{"compound": "SnGeSi₂O₈", "space_group": "P2/m", "method": "MACE-MPA-0+D3(BJ) (machine-learned potential)", "volume [Å³ per atom]": 9}
{"compound": "NaLiBa₂Sb₂", "space_group": "P6̄2m", "method": "PBE+D3(BJ)", "mean electron mass [electron masses]": 0.24}